aluminum nitride (AlN) (space group P6_3mc), wurtzite-type, sheared along [0001] on (10-10) with the remaining stresses relaxed to zero
functional: r2SCAN meta-GGA
remark: past the first instability in r2SCAN
smallest aluminum–nitrogen separation at maximum stress between atoms that were neighbours at zero strain: 1.84 angstrom
d_max(Al–N) at peak stress over pairs that are neighbors at zero strain: 2.04 angstrom